First-principles data

| Compound | Symmetry | Case | Method | Calculated band gap Eg [eV] | experiment |
|---|---|---|---|---|---|
| rhombohedral CsBiS2 | R3m | - | DFT-HSE06 | 1.8 | CsBiS2 (β, CsSbS2 type, P21/c): band gap 1.43 eV |
| orthorhombic BaSrNi2Zn2Si4 | C222 | - | DFT-HSE06 | 0.0 | - |
| monoclinic Y10BC | P2/m | superlattice with a 1 + 1 repeat | vdW-DF-C09 | 0.0 | - |
| trigonal Cd2SeS | P3m1 | superlattice with a 1 + 1 repeat | DFT-HSE06 | 1.7 | - |